{"formula": "orthorhombic CoMn2Ge2", "sg": "Amm2", "xc": "r²SCAN", "formation energy from the elements [eV/atom]": -0.15}
{"formula": "tetragonal GaZn2SbN4", "sg": "I-4", "xc": "HSE06", "calculated minimum direct energy gap [eV]": 1.85}
{"formula": "orthorhombic Ni2TiZr3", "sg": "Fmm2", "xc": "r²SCAN", "largest atomic magnetic moment [μB]": 0.55, "μ_0M_s [T]": 0.08, "absolute spin polarisation at the Fermi level [%]": 13, "energetic preference for ferromagnetism over the lowest-lying alternative ordering [meV per magnetic atom]": 11}
{"formula": "monoclinic CuCsP2S6", "sg": "C2", "xc": "r2SCAN+rVV10", "formation energy from the elements [eV/atom]": -0.54}
{"formula": "monoclinic Mn3KO6", "sg": "Cm", "xc": "r2SCAN+U", "largest atomic magnetic moment [μB]": 3.35, "μ_0M_s [T]": 0.00, "energetic preference for ferromagnetism over the lowest-lying alternative ordering [meV per magnetic atom]": -8}
{"formula": "rhombohedral FeKO3", "sg": "R-3", "xc": "r²SCAN", "volumetric mass density [g/cm³]": 3.65, "cohesive energy of the solid [eV/atom]": 4.27}
{"formula": "tetragonal Ga8CoLu2", "sg": "P4/mmm", "xc": "r²SCAN", "shear modulus G [GPa]": 52.8, "E-modulus [GPa]": 133}
{"formula": "monoclinic La4O8S2", "sg": "C2", "xc": "r²SCAN", "volume [Å³ per atom]": 17.1}
{"formula": "Ta7Co3B6P2", "sg": "P6/mmm", "xc": "a learned potential, which relaxed it where DFT didn't", "volume of the structure optimised with an ML potential alone [Å³ per atom]": 11.34, "formation energy from geometry optimization with a machine learning interatomic potential alone [eV/atom]": -0.716, "ML-predicted energy above hull at the ML-relaxed geometry [meV atom⁻¹]": 98}
{"formula": "triclinic Mn2NiO5", "sg": "P-1", "xc": "GGA-PBE", "largest atomic magnetic moment [μB]": 2.31, "μ_0M_s [T]": 0.15, "absolute spin polarisation at the Fermi level [%]": 25, "energetic preference for ferromagnetism over the lowest-lying alternative ordering [meV per magnetic atom]": -110.5}
{"formula": "monoclinic SbBO3", "sg": "P2_1/c", "xc": "HSE06", "calculated minimum direct energy gap [eV]": 5.02}
{"formula": "Mg3NF3", "sg": "Pm-3m", "xc": "GGA-PBE", "formation energy from the elements [eV/atom]": -2.53}
{"formula": "tetragonal Al4NiSrSi2", "sg": "P4/mmm", "xc": "r²SCAN", "volumetric mass density [g/cm³]": 3.65, "signed distance to the hull of all other phases (positive above) [meV atom⁻¹]": 4, "cohesive energy of the solid [eV/atom]": 4.19, "total density of states (TDOS) at E_F [per eV per atom]": 0.21}
{"formula": "monoclinic barium vanadium sulfide", "sg": "P2_1/c", "xc": "r²SCAN", "volumetric mass density [g/cm³]": 3.94, "cohesive energy of the solid [eV/atom]": 4.65, "total density of states (TDOS) at E_F [per eV per atom]": 0.41, "experiment": "BaVS3 (hexagonal, P63/mmc): density = 4.28 g/cm³ (X-ray diffraction)"}
{"formula": "tetragonal GaNbTi2", "sg": "I4/mmm", "xc": "r²SCAN", "formation energy from the elements [eV/atom]": -0.27}
{"formula": "cubic Bi4Pd3Zr3", "sg": "I-43d", "xc": "r2SCAN+rVV10", "volumetric mass density [g/cm³]": 10.80, "signed distance to the hull of all other phases (positive above) [meV atom⁻¹]": 65, "cohesive energy of the solid [eV/atom]": 4.66}